Simulation summary

HSE06 predicts that alpha-MgH2 (space group P42/mnm) has a ΔHf of -0.2 eV per atom. Experiment gives MgH2 (P42/mnm) a formation enthalpy of -75.3 kJ/mol (rutile).
HSEsol gives ReB4 (space group P63/mmc) a ΔHf of -0.2 eV per atom.
LAK predicts that ErAu2 (space group I4/mmm) has a ΔHf of -0.9 eV per atom.
LAK gives D022 TaAl3 a ΔHf of -0.4 eV per atom. Experimentally, TaAl3 (I4/mmm) has a formation enthalpy of -26.1 kcal/mol (298 K).
OFR2 gives delta-Er2S3 (space group P21/m) a ΔHf of -2.2 eV per atom.
BLYP gives Ni2SiO4 (space group Fd-3m) a ΔHf of -1.6 eV per atom. Experimentally, it has a formation enthalpy of -328 kcal/mol, or -2.03 eV/atom (spinel, 298 K).
PBEsol gives LaAuSb2 (space group P4/nmm) a ΔHf of -0.8 eV per atom.
SCAN predicts that uvarovite (Ca3Cr2Si3O12) has a ΔHf of -3.1 eV per atom. Experiment gives it a formation enthalpy of -6034.6 kJ/mol (uvarovite, 298 K).